Simulation summary

compound & functional & remark & result \\
\hline
Fm-3m Cu(111) on P6/mmm ThIr5(10-10) & r²SCAN+rVV10 & - & work of separation 3.35 J/m^2; closest atomic contact across the interface 2.53 angstrom; Φ(Cu) − Φ(ThIr$_{5}$) -0.765 eV \\
C2/m As$_{2}$Te$_{3}$(001)/Ama2 Sr$_{2}$GeSe$_{4}$(010) & r²SCAN+rVV10 & - & work of separation 0.390 J/m^2; closest atomic contact across the interface 2.62 angstrom; interface dipole Δ 0.957 eV \\
P2$_{1}$/c LaTaO$_{4}$(001)/Fd-3m Si(100), coincidence cell 4 & r²SCAN+rVV10 & - & work of separation 1.40 J/m^2; closest atomic contact across the interface 1.68 angstrom; interface dipole Δ -2.04 eV \\
R-3m PdCoO$_{2}$(01-12)/P4$_{2}$/mnm GeO$_{2}$(110) & r²SCAN+rVV10 & this method failed a lab check: work of separation & work of separation 1.59 J/m^2 \\